PBEsol run on ThScSn intermetallic (space group I4/mmm) finished: B_0 = 81 GPa